According to spin-polarised G0W0 from r²SCAN (with r²SCAN+U's spin-orbit coupling added), trigonal MnCrHfO7 (P-3) (start: r²SCAN) has a fundamental gap from one-shot GW on top of r2SCAN with SOC included of 3.72 eV, a splitting between majority- and minority-spin CBMs in r²SCAN-based G0W0 with spin-orbit interaction of 0.07 eV and an E(lowest empty d) − E_CBM (G₀W₀/r²SCAN + SOC) of 0.00 eV.